DFT results

When the reaction Si2H6(g) → Si2H5* + H* (dissociative adsorption) at the two atoms of one dimer (bare Ge and bare Ge) on clean strained-Ge (001) surface (2×1, −1.5% in-plane strain) (lateral cell area of 2.48 nm²) is calculated with HSE06-D3(BJ)//r2SCAN+rVV10 (remark: r2SCAN+rVV10 missed its lab check on barriers), the activation barrier from the adsorbed state is 0.66 eV, the transition-state energy relative to the separated reactants is -0.11 eV, the E$_a$,rev is 1.83 eV and the energetic span δE, max(E$_j$ − E$_i$) with state j after state i is 0.66 eV. When isopropanol adsorbed on SiOCH, modeled as methylated amorphous SiO$_2$ with 2.8 Si-CH$_3$ and 1.4 OH per nm² (cell footprint 1.45 nm², gas pressure set to 10 Pa) is calculated with transition-state theory on HSE06-D3(BJ)//r2SCAN+rVV10 (remark: not checked against measurements; one patch of a glass that a learned potential made; the slab may have a lower form), the log10(equilibrium coverage) of the molecularly adsorbed species at 250 °C, as a fraction of sites and with reactions neglected is -5.4. When a surface Ni atom (bonded to 4 Si, and to N of the adsorbate; 0.4 Å above the adsorbate-free surface's top heavy atom) beside reacted N2O (split into N2 (on Ni) and O (on Si)) on pristine NiSi(010) in the Pnma setting with b as the smallest lattice parameter (surface coverage 0.89 nm⁻²) is calculated with r2SCAN ΔSCF on r2SCAN+rVV10 geometries (remark: its lab check passed, but had no case like this; the thin slab distorts; the surface is metastable, as it has a lower form; other products may be lower), the Ni 2p3/2 CLS relative to the substrate component is -0.64 eV, the initial-state contribution to the Ni 2p3/2 core-level shift relative to the substrate peak is -0.62 eV and the core-hole screening contribution to the Ni 2p3/2 BE shift relative to the substrate signal is -0.02 eV. When an O atom (bonded to 3 In and 1 Ga at 1.92 to 2.47 Å) in amorphous In-Ga-Zn oxide (In:Ga:Zn = 2:1:1) (defect-free, quenched sample 7) is calculated with LAK on r2SCAN geometries (remark: such values missed their lab check; a learned potential made the glass), the ¹⁷O NMR quadrupolar coupling parameter C_Q is -2.43 MHz. When the reaction SiCl3OC(CH3)(CHC(CH3)(O))* → SiCl2OC(CH3)(CHC(CH3)(O))* + Cl* on Ru/Si-terminated CsCl-type RuSi(110) is calculated with rev-vdW-DF2 (remark: this method missed its lab check), the E$_a$,app (from the gas-phase reactant) is -0.54 eV. When the gas-phase reaction Sc(NMe2)3 + H2O → Sc(NMe2)2(OH) + HNMe2 is calculated with ωB97M-V (remark: not checked against measurements; the saddle lies below the separated products; the reactants first form a complex; the barrier from the reactants' complex may be much higher), the ΔH‡ (298 K), one step, relative to separated reactants is -85.9 kJ mol⁻¹, the single-step activation free energy from separated reactants at 298 K and 1 bar is -43 kJ mol⁻¹, the single-step activation free energy from separated reactants at 500 K and 1 bar is -14 kJ mol⁻¹, the single-step activation free energy from separated reactants at 700 K and 1 bar is 16 kJ mol⁻¹ and the ΔS‡ (298 K, 1 bar), one step, relative to separated reactants is -143 J/(mol K). We ran rev-vdW-DF2 on subsurface interstitial B under the Al-terminated θ-CuAl2(001) surface (1.4 B atoms/nm², most stable site up to 2.15 Å deep) and found that its maximum host-atom displacement is 1.04 angstrom and its host strain energy E$_{strain}$ is 0.72 eV. We ran rev-vdW-DF2//r2SCAN+rVV10 on the reaction W(CO)6 → W(CO)5* + CO at a full inhibitor layer of aniline (bound by aniline + OH* → C6H6N* + H2O; 4.5 per nm²), less one molecule per cell, on amorphous Al2O3 with 7.2 OH per nm² (1.11 nm² cell) (remark: not checked against measurements; one patch of a glass that a learned potential made; the slab has a lower form) and found that its reaction energy with the products still adsorbed, referenced to the separated reactants is 2.35 eV and its reaction energy from the separated reactants to the separated products is 2.43 eV. When the reaction N-H* + HfCp(OMe)3 → N-Hf(C5H5)(OMe)2* + MeOH (HfCp(OMe)3 = (cyclopentadienyl)trimethoxohafnium) at a full inhibitor layer of acetic acid (bound by AcOH + NH2* → C2H3O2* + NH3; 4.3 per nm²) on amorphous Si3N4 with 4.3 NH2 and 4.3 NH per nm² (1.16 nm² cell) is calculated with r2SCAN+rVV10 (remark: not checked against measurements; its edge-sharing tetrahedra may be unusually reactive; one patch of a glass that a learned potential made; the slab has a lower form), the transition-state energy relative to the separated reactants is 0.51 eV, the E$_a$ from the adsorbed state is 1.34 eV, the E$_{TS}$(inhibited) − E$_{TS}$(uninhibited), each at its best site is 1.13 eV, the reaction energy with the products still adsorbed, referenced to the separated reactants is 0.43 eV and the reaction energy from the separated reactants to the separated products is 0.62 eV. We ran ωB97M-V//ωB97X-D3(BJ) on the gas-phase dissociative ionization e⁻ + AlCl2(NMe2) → AlCl(NMe2)⁺ + Cl + 2 e⁻ (remark: not checked against measurements) and found that its thermochemical threshold at 0 K is 12.18 eV. When the reaction Co(Cp)* + H* → Co* + CpH* on Si-terminated CoSi2(111) is calculated with harmonic transition-state theory on optB88-vdW//rev-vdW-DF2 (remark: the same calculation in rev-vdW-DF2 missed its lab check on barriers; the saddle is only one stage's, and another may be higher; DFT didn't follow the whole path), the log10 of the forward rate coefficient in s⁻¹ per surface site at 200 °C, for unit coverages of the reactants is -7.2, the log10 of the forward rate coefficient in s⁻¹ per surface site at 300 °C, for unit coverages of the reactants is -3.8, the log10 of the forward rate coefficient in s⁻¹ per surface site at 400 °C, for unit coverages of the reactants is -1.3 and the base-10 logarithm of the per-site reverse rate constant in s⁻¹ at 300 °C and unit coverages is 6.9. We ran ωB97X-D3(BJ) on the transition state of the gas-phase reaction Mo(N(CH3)2)4 + SiH3OH → Mo(N(CH3)2)3(OSiH3) + HN(CH3)2 (singlet path; second reactant: a molecular model of a lone silanol, in its smallest model; surface modeled: silica) and found that its bond-breaking Mo···N distance is 2.06 angstrom, its Mayer bond order of the breaking Mo–N bond is 0.74, its bond-breaking H···O distance is 1.10 angstrom, its Mayer bond order of the breaking H–O bond is 0.63, its forming Mo–O bond length is 2.47 angstrom and its Mayer bond order of the incipient Mo···O bond is 0.27. We ran r2SCAN+rVV10 on an I atom (bonded to Ti of the surface; one of 2 alike) of intact adsorbed SiH2I2 on bare TiN(100) (coverage 0.86 per nm²) (remark: partly dissociated, with a bond stretched by over 18%) and found that its distance from adsorbate I to the bonded surface Ti atom is 2.85 angstrom and its Δz above the uppermost heavy atom of the adsorbate-free surface is 2.8 angstrom. We ran HSE06 on r2SCAN geometries on an H atom (neighbours Zn at 1.68 Å (which has 4 O), Zn at 1.99 Å (4 O); nearest O at 2.35 and 2.55 Å) at interstitial H (charge 0; as H on metal; nearest metals Zn at 1.7 Å, Zn at 2.0 Å, Zn at 2.5 Å, In at 2.6 Å and Zn at 3.0 Å) in amorphous oxide with a metal composition of In:Ga:Zn = 5:1:6 (remark: a learned potential made the glass; the structure isn't a minimum in HSE06; this form is never the stable one in HSE06) and found that its site-projected s spin magnetisation (PAW sphere) is 0.195 electrons. We ran a collision-limit estimate on CCSD(T)//PBE0-D3(BJ) on the gas-phase reaction WI → W + I (remark: not checked against measurements; a ground state's spin is unsure) and found that its maximum possible log10 k∞ at 200 °C, k∞ in s⁻¹ is -16.3, its maximum possible log10 k∞ at 300 °C, k∞ in s⁻¹ is -11.0 and its maximum possible log10 k∞ at 400 °C, k∞ in s⁻¹ is -7.3. We ran PBE0-D3(BJ)//ωB97X-D3(BJ) on the gas-phase DEA reaction GaCl$_2$Br + e⁻ → GaCl$_2$⁻ + Br (remark: not checked against measurements) and found that its thermochemical threshold at 0 K is 0.54 eV.